Computed values

* an O vacancy near the interface of amorphous ZrO2 on amorphous Al2O3, 5.7 Å into the amorphous ZrO2 from interface 1, at a site bonded to 3 Zr: HISS (remark: one site in one model; shallow levels aren't counted; a lower structure may be missing) equilibrium trap charge state with E_F at E_v of a-ZrO₂ 2 e, defect charge state with the Fermi level at the conduction band edge of amorphous ZrO₂ 0.00 e